DFT results

compound  space group  system  functional  remark  result
OsAl2  I4/mmm  +1% biaxial strain in the (110) plane, other dimensions held  DFT (LDA)  -  energy relative to the unstrained cell 4.222 meV/atom; mean in-plane stress, positive in tension 4.914 GPa
beta-Sn  -  +2.4% biaxial strain in the (001) plane  PBE+D3(BJ)  doubtful  energy relative to the unstrained cell 7.183 meV/atom
MoNbAlC  P6̄m2, hexagonal  -  SevenNet-l3i5 (machine-learned potential)  -  lowest optical phonon at the zone centre (negative if imaginary) 61.72 cm⁻¹
CaTl  R-3m  -  DFT-PBEsol  -  elastic constant C33 81.03 GPa; elastic constant C44 18.36 GPa; Poisson's ratio (Hill average) 0.260; longitudinal speed of sound in a polycrystal 2.996 km/s; transverse speed of sound in a polycrystal 1.706 km/s; elastic Debye temperature 186.4 K